[r²SCAN+rVV10] one Ru atom coadsorbed with 0.25 monolayer of Cl on Cu(100) (remark: this method missed its lab check on metal adatoms; the added element's arrangement is assumed): adatom adsorption energy E_ads (gas-phase atom as zero, negative if bound) = -4.118 eV
[RPBE-D3//r²SCAN+rVV10] WCl5 adsorbed on α-cristobalite SiO2(101) with 4.9 single silanols per nm², coverage 0.61 per nm², intact (remark: the same calculation in r2SCAN+rVV10 missed its lab check): electronic adsorption energy ΔE_ads, exothermic negative = -0.82 eV
[r²SCAN-D4/SMD//B3LYP-D4] H3O⁺-promoted acid hydrolysis of the Si–N bond at the Si(NH2)2-NH unit of the silicon nitride model ring Si(NH2)2NH(SiH2NH) in water, 3 further explicit waters, etchant at 1 mol/L, an alternative to the lowest path found, associative path (remark: this method missed its lab check; ωB97M-V's Si-N barriers are far below those from measured etch rates): effective activation Gibbs energy at 25 °C (maximum rise above the lowest preceding minimum, reactants included) = 15.2 kJ/mol
[rev-vdW-DF2] the reaction Mo(NH3)F3* → Mo(NH2)F3* + H* on Mo/N-terminated β-Mo2N(001): N–H distance in the transition state, breaking bond = 1.28 Å, rigid-slab imaginary frequency at the first-order saddle point, given as a positive number = 960 cm-1, transition-state net Bader charge of the adsorbate = -1.07 e, ZPE difference between transition state and initial state = -0.15 eV
[r2SCAN] Al (Fm-3m), Si_Al-H_i pair, 108-site supercell, 3.26 Å apart, sharing 2 host neighbours, H beside 4 Al: V_rel(pair) − ΣV_rel(isolated defects) = 0.1 Å³, greatest distance moved by a host atom = 0.13 Å, Bader charge on Si = -1.65 e, closest Si-Al contact = 2.78 Å, offset Δr(Si) from the lattice site = 0.03 Å, Bader charge on H = -1.17 e
[HSE06-D3//r²SCAN+rVV10] HfCl4 adsorbate on a clean bixbyite Y2O3(111) slab, coverage 0.52 per nm², intact (remark: not checked against measurements; at best metastable, as a reacted form is lower in r2SCAN+rVV10): electronic adsorption energy ΔE_ads, exothermic negative = -4.14 eV
[LAK on r²SCAN geometries] InGaZnO4 in a low-density amorphous state at 5.53 g/cm³, Zn atom (bonded to 4 O at 1.89 to 2.06 Å), defect-free, quenched sample 1 (remark: such values missed their lab check; a learned potential made the glass): ⁶⁷Zn NQCC (C_Q) = -23.4 MHz
[RPBE ΔSCF on r²SCAN+rVV10 geometries] bare CoSi2(111), ending in a Si-Co-Si trilayer, surface Co atom (bonded to 7 Si, and to O of the adsorbate; 0.7 Å below the adsorbate-free surface's top heavy atom) beside intact adsorbed HCHO, coverage 0.91 per nm² (remark: its lab check passed, but had no case like this): Co 2p3/2 binding energy shift relative to the substrate peak = -0.39 eV
[r²SCAN+rVV10] AlMe3 adsorbed on GaAs(100)-(2×2), ending in As-S pairs, coverage 0.78 per nm², intact (remark: at best metastable, as a reacted form is lower in r2SCAN+rVV10): shortest Al(adsorbate)-S(surface) bond length = 2.56 Å, largest change in aluminum-carbon bond length on adsorption = 0.029 Å
[r2SCAN] amorphous In-Ga-Zn oxide (In:Ga:Zn = 2:1:1), O atom (bonded to 3 In and 1 Zn; to 2 In and 1 Zn without the defect; 3.43 Å from the defect) at an O vacancy holding one H (charge +1; as H on metal; the missing O was bonded to 1 Ga and 2 Zn; nearest metals Ga at 1.9 Å, Zn at 2.0 Å, Zn at 2.8 Å, Zn at 3.0 Å and Zn at 3.3 Å) (remark: such values missed their lab check; a learned potential made the glass): ¹⁷O quadrupolar coupling constant C_Q = -1.51 MHz, quadrupolar asymmetry parameter ηQ = 0.69
[r2SCAN] Al3Sc (Pm-3m), Sc vacancy defect: defect relaxation volume (108-site supercell) = -6.2 Å³
[PBE0-D3(BJ)] gas-phase reaction SeH2 + H2O → SeH(OH) + H2: size of the imaginary frequency along the reaction coordinate at the transition state = 1865 cm-1, d(O-H) of the breaking bond in the transition state = 1.326 Å, d(Se-H) of the breaking bond in the transition state = 2.007 Å, forming H-H bond length in the transition state = 0.926 Å, interatomic distance between selenium and oxygen in the transition state, for the bond that forms = 2.079 Å
[r2SCAN] amorphous indium gallium zinc oxide with an atomic ratio of In:Ga:Zn = 2:1:2, O atom (neighbours Ga at 1.80 Å (which has 4 O), Zn at 2.04 Å (5 O), In at 2.07 Å (6 O); 2.8 Å from the defect) at interstitial H (charge -1; as H on metal; nearest metals Zn at 1.7 Å, In at 1.8 Å, In at 2.4 Å, In at 3.1 Å and Zn at 3.6 Å) (remark: such values missed their lab check; a learned potential made the glass; usually not the lowest form at this charge): ¹⁷O quadrupolar coupling constant C_Q = -4.14 MHz, quadrupolar asymmetry parameter ηQ = 0.65
[ωB97M-V//ωB97X-D3(BJ)] gaseous Ga(SiCl3)Cl2, name: dichloro(trichlorosilyl)gallium: change in cation energy upon geometry optimization from the neutral structure = -0.77 eV, negative-ion energy change on relaxing from the neutral's geometry = -1.15 eV
[r²SCAN + T-matrix and Boltzmann transport] hexagonal GaN, N-site P, neutral, averaged over directions (remark: this method missed its lab check): defect concentration for a 10% reduction in lattice thermal conductivity at 300 K = 1.8e+19 per cm³, defect concentration for a 50% reduction in lattice thermal conductivity at 300 K = 3.1e+20 per cm³
[transition-state theory on optB88-vdW//r²SCAN+rVV10] bare Ru(0001) slab, reaction [C2H3O2]* + RuCpEt(CO)2 → [C2H3O2]Ru(C5H5)Et(CO)* + CO (RuCpEt(CO)2 = dicarbonyl(cyclopentadienyl)(ethyl)ruthenium) at a full inhibitor layer of acetic acid (bound by AcOH → C2H3O2* + ½ H2; 7.6 per nm²), 1.57 nm² cell, gas at 10 Pa (remark: not checked against measurements; a higher saddle may lie on the way; an unconfirmed saddle; with estimated vibrations): Arrhenius activation energy for reaction from the adsorbed state (250 °C) = 2.86 eV, lg(k/s⁻¹) for the reaction starting from the adsorbed state, 250 °C = -16.6, lg(k_rev/s⁻¹), T = 250 °C = 6.9, log10 of the reaction probability at 250 °C = -29.8